Calculated properties

IrTe8I5 in P-1, 193Ir Mössbauer spectrum
functional: r²SCAN+rVV10
Ir Mössbauer shift δ (w.r.t. Ir metal): -0.84 mm/s

rhombohedral Zr₃Co₈Pt in No. 160
functional: DFT-r2SCAN
shortest Co–Co bond length: 2.38 Å
Zr–Co nearest-neighbor distance: 2.73 Å
Co–Pt nearest-neighbor distance: 2.78 Å

orthorhombic Hf₂Cu₂Al₃ in No. 63
functional: DFT-r2SCAN
maximum ρλ over the transport axes: 27.9 ×10⁻¹⁶ Ω m²

Sr2ZnGa3Al4 in P-4m2
functional: DFT-r2SCAN
N(E_F): 0.22 per eV per atom

YBi2Cu2O4Se2 in I4/mmm
functional: DFT-r2SCAN
width of the photon-energy range with hyperbolic dispersion: 0.42 eV
average interband dielectric loss factor ε″ over the 800–2500 nm band: 3.8

monoclinic Ca₅MnO₆ in No. 12
functional: r²SCAN+U
average QTAIM atomic volume of Ca: 11.4 Å^3
average QTAIM atomic volume of Mn: 11.0 Å^3
average QTAIM atomic volume of O: 15.2 Å^3

NiPd4AlAs in P4/mmm
functional: DFT-r2SCAN
average QTAIM charge of Ni: -0.01 e
average QTAIM charge of Pd: -0.50 e
average QTAIM charge of Al: 1.92 e
average QTAIM charge of As: 0.08 e

cubic CuPt₄Se₈ in No. 216
functional: DFT-r2SCAN
formation energy from the elements: -0.40 eV atom⁻¹

orthorhombic Sr₄Au₃Ge in No. 25
functional: DFT-r2SCAN
electric field gradient (EFG) V_zz at germanium nuclei: -2.45 ×10²¹ V/m²
Ge-site field-gradient asymmetry parameter: 0.09
absolute value of the nuclear quadrupole coupling constant of germanium: 11.6 MHz
highest nuclear quadrupole resonance frequency of germanium: 1.93 MHz

tetragonal dimolybdenum nitride (Mo₂N) in No. 141
functional: DFT-r2SCAN
ε_2^inter(3 eV): 29
ε_2^inter(5 eV): 14

C16H16FN3O4 in P-1
functional: r²SCAN+rVV10
energy spacing of the two uppermost valence bands: 0.00 eV

Rb3AlF6 in C2/m
functional: DFT-r2SCAN
4p-projected electron count per Rb site in the occupied bands: 6.0
mean energy of the filled rubidium 4p states measured from the valence band edge: -7.16 eV
3p-projected electron count per Al site in the occupied bands: 0.5
mean energy of the filled aluminum 3p states measured from the valence band edge: -2.46 eV
2p-projected electron count per F site in the occupied bands: 5.8
mean energy of the filled fluorine 2p states measured from the valence band edge: -1.18 eV